First-principles data

Al4ZnO7 in C2/c, neutral v_Al (site 2 of 2), supercell of 48 atoms
functional: r2SCANh
computed largest energy gap near the Fermi level: 2.670 eV
computed energy separation between the highest filled and lowest empty states: 2.224 eV
net μ_spin per cell: 3 μ_B
maximum atom-resolved spin moment: 0.701 μ_B

VTaO5 in Pnma, Pd_V, site fraction 1/4
functional: DFT (r2SCAN)
remark: doubtful: the moment doesn't fit the electron count, so bands are partly filled on this k-mesh
computed largest energy gap near the Fermi level: 0.229 eV
computed energy separation between the highest filled and lowest empty states: 0.000 eV

AlGa2AsSe3 in Cm, Hg_Al, site fraction 1/6
functional: hybrid DFT (HSE06)
remark: doubtful: the run may have ended in a false, metastable or unconverged electronic or spin state
computed largest energy gap near the Fermi level: 0.949 eV
maximum atom-resolved spin moment: 0.160 μ_B

CsMnCl3 in R3m
functional: DFT (r2SCAN)
computed largest energy gap near the Fermi level: 3.104 eV
computed energy separation between the highest filled and lowest empty states: 3.104 eV

Ga6TeSe5 in P3m1
functional: B3PW91
computed largest energy gap near the Fermi level: 1.892 eV
computed energy separation between the highest filled and lowest empty states: 1.892 eV

rhombohedral molybdenum disulphide, Si_Mo, site fraction 1/12
functional: HSE06+D3(BJ)
computed largest energy gap near the Fermi level: 0.608 eV
computed energy separation between the highest filled and lowest empty states: 0.132 eV
net μ_spin per cell: 2 μ_B
maximum atom-resolved spin moment: 0.397 μ_B

PdPt3Se8, two-dimensional crystal
functional: HSEsol
computed largest energy gap near the Fermi level: 1.404 eV
computed energy separation between the highest filled and lowest empty states: 1.404 eV

Ca6GeO8 in Fm-3m
functional: DD-RSH-CAM
computed largest energy gap near the Fermi level: 6.187 eV
computed energy separation between the highest filled and lowest empty states: 6.187 eV